DFT results

- Al8BGe5 [R-3m, #166]: PBEsol ΔH_f 0.21 eV per atom
- Si4C3Ge [Amm2]: LDA (remark: doubtful: it includes the strain energy of another functional's geometry) ΔH_f 0.18 eV per atom
- AuInPdSb [F-43m, #216]: PET-OMat-S (machine-learned potential) ΔH_f 0.01 eV per atom
- CNbSiSn [Pmm2, #25]: PET-OMat-S (machine-learned potential) ΔH_f 0.47 eV per atom
- C15 CaPd2: r2SCAN ΔH_f -0.72 eV per atom
- HfO8Sn3 [P-4m2, #115]: MACE-MPA-0 (machine-learned potential) ΔH_f -2.16 eV per atom
- SeTeV [P-3m1, #164]: r2SCAN+rVV10 (remark: doubtful: it includes the strain energy of another functional's geometry) ΔH_f -0.60 eV per atom
- GaN2Sc [Cm, #8]: PBE (remark: doubtful: it includes the strain energy of another functional's geometry) ΔH_f -0.94 eV per atom
- O8Ti3Zr [P-4m2, #115]: PBEsol ΔH_f -3.23 eV per atom
- InGa2AlP4 [Pm]: PBE+D3 (remark: doubtful: it includes the strain energy of another functional's geometry) ΔH_f -0.42 eV per atom
- I2MoP2W [P-6m2, #187]: PET-OMat-S (machine-learned potential) (remark: doubtful: it includes the strain energy of another functional's geometry) ΔH_f 0.35 eV per atom
- Co2W [P-3m1, #164]: PET-OMat-S (machine-learned potential) ΔH_f 0.28 eV per atom
- Pb4SSe3 [P4/mmm, #123]: optB86b-vdW (remark: doubtful: it includes the strain energy of another functional's geometry) ΔH_f -0.60 eV per atom
- CdSnSi2O7 [C2]: PBE ΔH_f -2.17 eV per atom
- rock-salt zinc telluride: PBE+D3(BJ) ΔH_f -0.17 eV per atom; vs measured: ZnTe (cubic, F-43m): formation enthalpy -120 kJ/mol
- AlCuEuF6 [P-31c, #163]: PBE+U ΔH_f -3.34 eV per atom
- H4NbTi [R-3m, #166]: PBE (remark: doubtful: it includes the strain energy of another functional's geometry) ΔH_f -0.37 eV per atom
- CMoSi [I4mm, #107]: LDA (remark: doubtful: it includes the strain energy of another functional's geometry) ΔH_f 0.45 eV per atom
- WReS2Te2 [P-6m2]: r2SCAN+D3(BJ)-ATM+SOC (remark: doubtful: it includes the strain energy of another functional's geometry) ΔH_f -0.18 eV per atom
- CoOs [Pm-3m, #221]: PBEsol ΔH_f 0.40 eV per atom
- AlAs2GaIn2Sb2 [Fmm2, #42]: MACE-MPA-0 (machine-learned potential) ΔH_f -0.20 eV per atom
- GaGeSb3Te7 [P3m1, #156]: TPSS (remark: doubtful: it includes the strain energy of another functional's geometry) ΔH_f -0.13 eV per atom
- CNTaTi [R3m, #160]: LDA ΔH_f -1.34 eV per atom
- Ag2Ga2SSe3 [P3m1, #156]: LDA (remark: doubtful: it includes the strain energy of another functional's geometry) ΔH_f -0.08 eV per atom
- H6HgPb2 [I4/mmm, #139]: PBEsol ΔH_f 0.43 eV per atom
- LuO3Y [P3m1, #156]: revPBE ΔH_f -3.40 eV per atom
- HfNbTi2O8 [Cmm2]: SevenNet-0 (machine-learned potential) ΔH_f -3.03 eV per atom
- Si2Sn [P6/mmm, #191]: SevenNet-0 (machine-learned potential) (remark: doubtful: it relaxed to a cell whose proportions differ from the given one's by over 8%) ΔH_f 0.33 eV per atom
- ZrSiO4 (zirconium silicate) [P321, #150]: PBEsol ΔH_f -2.94 eV per atom; vs measured: ZrSiO4 (phase not stated): formation enthalpy -2033.4 kJ/mol (298 K)
- MoN5Nb2Zr2 [R3m, #160]: PET-OMAD-S (machine-learned potential) ΔH_f -1.30 eV per atom
- Ti5TaC6 [C2/m]: PET-OMat-S (machine-learned potential) ΔH_f -0.88 eV per atom
- Al6Au4Rb [P-6m2, #187]: vdW-DF (remark: doubtful: it includes the strain energy of another functional's geometry) ΔH_f -0.36 eV per atom